Simulation summary

Task: estimate the SCAN result for a sheet of CdI2 (remark: doubtful: the result may have an error that comes from the set-up or the analysis).
Answer: frequency of the lowest Γ-point optical mode (negative values denote imaginary frequencies) -35.50 1/cm

Q: What does PET-OMat-S (machine-learned potential) give for CuAu-I ordered In0.5Ga0.5As (under uniaxial strain of +3% in the [110] direction)?
A: The frequency of the lowest Γ-point optical mode (negative values denote imaginary frequencies) is 57.28 1/cm.